DFT results

formula  symmetry  theory  result
FeMn$_{22}$C$_6$  Fm-3m, no. 225  r²SCAN  Mn 3d electron count per atom (filled states) 5.7; centre of gravity of the occupied Mn 3d states with respect to the Fermi energy -2.87 eV; Fe 3d electron count per atom (filled states) 6.8; centre of gravity of the occupied Fe 3d states with respect to the Fermi energy -2.62 eV; C 2p electron count per atom (filled states) 3.6; centre of gravity of the occupied C 2p states with respect to the Fermi energy -5.25 eV
CuLuO$_3$  Pnma, no. 62  r²SCAN  Lu 5d electron count per atom (filled states) 1.2; Lu 5d-band center vs. VBM (occupied states) -3.23 eV; Lu 4f electron count per atom (filled states) 14; Lu 4f-band center vs. VBM (occupied states) -2.08 eV; Cu 3d electron count per atom (filled states) 9.0; Cu 3d-band center vs. VBM (occupied states) -3.05 eV
MgCuYTe$_3$  P2$_1$/m, no. 11  r2SCAN+rVV10  Y 4d electron count per atom (filled states) 1.9; Cu 3d electron count per atom (filled states) 9.8; Cu 3d-band center vs. VBM (occupied states) -2.77 eV; Te 5s electron count per atom (filled states) 1.8; Te 5s-band center vs. VBM (occupied states) -11.28 eV; Te 5p electron count per atom (filled states) 4.9
GaAu$_2$Ca$_5$  I4/mcm, no. 140  r²SCAN  Au 5d electron count per atom (filled states) 9.8; centre of gravity of the occupied Au 5d states with respect to the Fermi energy -4.98 eV; Ga 4s electron count per atom (filled states) 1.7; centre of gravity of the occupied Ga 4s states with respect to the Fermi energy -5.77 eV; Ga 4p electron count per atom (filled states) 3.6; centre of gravity of the occupied Ga 4p states with respect to the Fermi energy -1.16 eV